AlSb (space group F-43m), In on Al's site, neutral, 1e20 defects/cm³ by HSE06 (partly with r²SCAN force constants) + T-matrix and Boltzmann transport (remark: the same calculation in r2SCAN missed its lab check) -> avg. phonon-defect scattering rate (ΔIFC only, f = 0.5 THz) 0.0024 ns⁻¹, avg. phonon-defect scattering rate (ΔIFC only, f = 1 THz) 0.058 ns⁻¹, avg. phonon-defect scattering rate (ΔIFC only, f = 1.5 THz) 1.4 ns⁻¹, avg. phonon-defect scattering rate (ΔIFC only, f = 2 THz) 15 ns⁻¹, avg. phonon-defect scattering rate (ΔIFC only, f = 3 THz) 8.7 ns⁻¹
reaction Ti(N(CH3)2)2* → Ti(CH3NCH2)(N(CH3)2)* + H* on Si-terminated C54-TiSi2(111) by optB88-vdW//rev-vdW-DF2 (remark: this method puts whole depositions too far uphill) -> energy of reaction with all species adsorbed separately 0.38 eV
non-crystalline SiO2 with 4.1 surface OH groups per square nanometer, reaction O-H* + HfCp(OMe)3 → O-Hf(OMe)3* + CpH (HfCp(OMe)3 = (cyclopentadienyl)trimethoxohafnium), 1.45 nm² supercell by r²SCAN+rVV10 (remark: one patch of a glass that a learned potential made; the reference surface relaxed to a lower form; the slab has a lower form) -> d_Hf-O (new bond, product state) 2.03 Å
alpha-phase Al2O3 with a clean exposed (0001) plane, ordered monolayer of the thiol C12H26S (R-SH → RS* + H*, R = dodecyl, H* on a surface anion), surface density 2.56 molecules per nm², 1 in each cell by rev-vdW-DF2 -> number of gauche defects in the chains 0 per cell, average number of bonds formed with the substrate 1 per molecule, S(molecule)–Al(surface) bond length 2.21 Å
anatase TiO2 with 1 Sc for Ti and 1 Sb for Ti in 8 formula units, lowest arrangement found, stress-free by DFT-LDA (remark: the same calculation in r2SCAN+rVV10 missed its lab check; these methods wrongly put other TiO2 phases below rutile) -> total-energy difference (this phase minus rutile) 12.2 meV per formula unit
the reaction CH2N* → HCN* + H* on Ni-terminated δ-Ni2Si(100) (axes b < a < c) by RPBE//rev-vdW-DF2 -> E_a from the adsorbed reactant 0.78 eV
Σ33 [1-10](554) symmetrical tilt grain boundary in body-centered cubic molybdenum by r2SCAN meta-GGA -> largest interstitial void radius, measured to the nearest nucleus 2.17 Å
gas-phase dissociation GaMe(SH) → Ga(SH) + CH3 by CCSD(T)//ωB97X-D3(BJ) (remark: not checked against measurements) -> bond dissociation energy (BDE) at 0 K 1.11 eV
a free-standing (101) film of 12 cation layers cut from polar orthorhombic (Pca21) Hf0.5Zr0.5O2, polar axis c, Hf and Zr in alternate planes, with 1 × (OH⁻ added on the positive face and H⁺ added on the negative face) per 37 Å² cell by r²SCAN on r²SCAN+rVV10 geometries (remark: not checked against measurements; sensitive to the arrangement of H) -> vacuum level (VL) offset of the +P face with respect to the −P face 0.42 eV
clean Si(001) 2×1, reaction C2H4(g) → C2H4* (addition to dangling bonds; one C atom bonds to each site) at the two atoms of one dimer (bare Si and bare Si), 2.36 nm² surface cell by HSE06-D3(BJ)//r²SCAN+rVV10 (remark: r2SCAN+rVV10 missed its lab check on barriers) -> forward reaction barrier from the adsorbed state 0.10 eV, ΔE‡ measured from the infinitely separated reactants -0.77 eV, activation energy of the reverse reaction 1.60 eV
α-AlF3(01-12) with one added AlF3 unit, reaction Al* + F* + Al(CH3)3(g) → Al(CH3)* + AlF(CH3)2(g) at the added Al atom (originally bonded to 5 F), 1.92 nm² cell by HSE06-D3(BJ)//r²SCAN+rVV10 (remark: not checked against measurements) -> reaction energy ΔE for taking up the ligand -0.33 eV
H interstitial in low-density amorphous InGaZnO4 (5.53 g/cm³), 168-atom supercell, sample 4, E_F at the CBM, referenced to ½H2 by HISS (remark: a learned potential made the glass; not checked against measurements) -> minimum E_form over sites (q = -1, non-hydride structures omitted at q = -1) 0.08 eV
monoclinic (P21/c) Hf0.5Zr0.5O2 with Mg on 3.12% of the cation sites and W on 3.12% of the cation sites, stress-free, one quasi-random Hf15Zr15MgWO64 cell by r2SCAN meta-GGA (remark: not checked against measurements) -> smallest pseudocubic lattice constant 5.126 Å, intermediate edge length of the pseudocubic cell 5.190 Å, length of the longest pseudocubic cell edge 5.306 Å
F substituting for O in a stack of amorphous SiO2 sandwiched between TiN(001) electrodes, with 1.7 nm⁻² of excess O, interface #1, 2.0 Å from the electrode's outermost atomic layer, first shell of 2 Si and 1 Ti, 8.6×10¹³/cm² by HSE06 hybrid DFT (remark: one site in one model) -> number of electrons the electrode gains from the defect, from Bader analysis -0.50, Bader charge of the F atom -0.89 e
one Sb atom on a substrate-free 1T-HfSe2 single layer with an isolated Se vacancy in the upper atomic plane of Se, as adsorbed, incident from above by r²SCAN+rVV10 (remark: the spin state depends on the k-mesh) -> Hirshfeld atomic spin moment, Sb 0.38 μ_B, M_tot 1 μ_B
an isolated pair of neutral Sb and Tl atoms, lowest electronic state found, spin-unrestricted by scalar-relativistic PBE0 (remark: unlike r2SCAN's) -> net number of unpaired electrons at 0.5 Å 2
bare Pt(111), reaction hexyne → C6H9* + H* (by C-H scission; hexyne = 3-hexyne), 1.07 nm² cell by optB88-vdW//r²SCAN+rVV10 (remark: not checked against measurements; its electronic state is in doubt) -> adsorbed-product state energy with respect to the isolated reactants (with annealing of the surface) -2.60 eV
Rb + Tc system (two neutral atoms in free space), stationary Tc atom bombarded by Rb at the stated lab energy, classical treatment, repulsive wall only, lowest state found by scalar-relativistic r²SCAN (remark: not checked against measurements) -> nuclear stopping cross-section ε_n at an incident energy of 187 eV 444 eV Å², nuclear stopping cross-section ε_n at an incident energy of 562 eV 851 eV Å², nuclear stopping cross-section ε_n at an incident energy of 1873 eV 1550 eV Å², nuclear stopping cross-section ε_n at an incident energy of 5619 eV 2410 eV Å²
In-doped wurtzite GaN with In on 33.3% of cation sites, (0001)-oriented film at 0% biaxial strain, single Ga32In16N48 special quasirandom structure, monodomain by DFT-LDA (remark: not checked against measurements) -> e33 0.98 C/m², e31 -0.53 C/m², e15 -0.37 C/m², substrate-clamped piezoelectric coefficient (e31,f) -0.83 C/m²
the gas-phase dissociative electron attachment e⁻ + SnCl2(NH2) → SnCl(NH2) + Cl⁻ by ωB97M-V//ωB97X-D3(BJ) (remark: not checked against measurements) -> minimum energy thermochemically required for the reaction at 0 K -1.66 eV
interstitial-type H defect near the boundary of non-crystalline Al2O3 on non-crystalline InGa3Zn2O8, within amorphous Al2O3, 2.6 Å off interface 1, attached to 1 O in charge state q = +1, to 1 Al in charge state q = -1 by HSE06 hybrid DFT (remark: one site in one model; one charge is only metastable; this method missed its lab check; includes rebonding) -> charge transition level above the a-InGa3Zn2O8 VBM for 0 → +1, at the fixed geometry of the initial charge state 0.45 eV, energy gained by relaxing the defect in charge state +1 from the geometry of charge state 0 5.38 eV, offset ΔQ of the potential energy minima in the configuration coordinate diagram, +1/0 11.2 amu^½ Å
aqueous cleavage of the Si-H bond of Si(OH)-H on an edge of a ten-atom cage cut from silicon and capped with H, as on a (100) face (a cluster model of silicon) by HF2⁻, explicit solvation by 3 further H2O, 1 mol dm⁻³ etchant, by an associative mechanism by r²SCAN-D4/SMD//B3LYP-D4 (remark: this method missed its lab check; the change with temperature is unreliable) -> log10 of the Eyring rate constant per bond (s⁻¹) at 80 °C and 1 M etchant 2.7
baddeleyite-type HfO2, vacancy on the Hf sublattice, charge -3, spin 1/2, about C1 symmetry, nucleus: O with 2 Hf at 1.91 to 1.95 Å, 2.85 Å from the atom with the most spin by r²SCAN on HSE06 geometries (remark: this charge is never the stable one; in a test radical the isotropic part was over 25% off the all-electron value) -> ¹⁷O isotropic hyperfine coupling constant -4.83 MHz, ¹⁷O anisotropic hfi parameter (A∥ − a)/2 -3.48 MHz
ferroelectric t-PbTiO3(001) (P4mm) between (001)-oriented silver plates with no voltage across them, 17 cation planes thick, ending in PbO, fcc Ag strained to fit the film, abrupt single-domain model by PBEsol on r²SCAN+rVV10 geometries (remark: the same calculation in r2SCAN+rVV10 missed its lab check; the electrode is strained by up to 5.0%; sensitive to the k-mesh; a band edge is near the Fermi level in r2SCAN+rVV10, so carriers may spill into the film; includes any change in the interface's bonding) -> ferroelectric modulation of the electron barrier height (polarisation away from minus towards the electrode) 1.32 eV
anatase TiO2, Cu replacing Ti, charge -2, spin 1/2, about C2v symmetry, nucleus: O with 2 Ti at 1.86 to 1.93 Å and 1 Cu at 1.96 Å, 1.96 Å from the atom with the most spin, mean of 2 alike by r²SCAN on HSE06 geometries (remark: in a test radical the isotropic part was over 25% off the all-electron value) -> ¹⁷O isotropic hyperfine coupling constant -48.7 MHz, ¹⁷O anisotropic hfi parameter (A∥ − a)/2 -10.3 MHz
gaseous CoCl by ωB97M(2)//PBE0-D3(BJ) -> energy of the quintet relative to the triplet 61.0 kJ/mol, open-shell broken-symmetry singlet energy relative to the triplet 71.0 kJ/mol
gaseous NCl by PBE0-D3(BJ) -> central-atom-to-ligand N-Cl distance 1.604 Å, IAO atomic charge at the N centre -0.29 e, Bader partial charge on the N centre -0.20 e
h-BN (space group P6_3/mmc), Ti replacing B by DD-RSH-CAM (remark: this method missed its lab check on levels) -> FWHM at 300 K of the luminescence from hole capture by a centre of charge 0 0.67 eV
clean TiN(100) surface, N atom (in N2; bonded to N, and to Ti of the surface) of reacted N2O (split into N2 (on Ti) and O (on Ti)), adsorbed at an areal density of 0.86/nm² by RPBE ΔSCF on r²SCAN+rVV10 geometries (remark: not checked against measurements; other products may be lower) -> core-level N 1s binding-energy shift (relative to N bonded to N and O in gaseous N2O, after adding the adsorbate-free surface's work function) -9.42 eV
the aqueous cleavage of the Si-N bond of Si(NH2)2F-NHSiH3 (a cluster model of silicon nitride) by H2PO4⁻, 3 further explicit waters, etchant at 1 mol/L, associative path by ωB97M-V/SMD//B3LYP-D4 (remark: this method missed its lab check; no saddle was found, so a constrained structure stands in for it) -> ΔG‡ for Si-N bond cleavage via TS3 measured from the separated reactants at 25 °C 19.2 kJ/mol
Cs + Pt system (two neutral atoms in free space), zero of energy at infinitely separated atoms, lowest electronic state obtained by scalar-relativistic PBE0 (remark: not checked against measurements; lacks spin-orbit coupling, which matters here) -> two-body interaction energy at 2 Å separation 0.408 eV, two-body interaction energy at 2.2 Å separation -1.711 eV, two-body interaction energy at 2.4 Å separation -2.321 eV
gaseous SiMe3(vinyl)⁺, doublet, cation of: vinyltrimethylsilane by ωB97X-D3(BJ) -> zero-point energy E_ZP 4.120 eV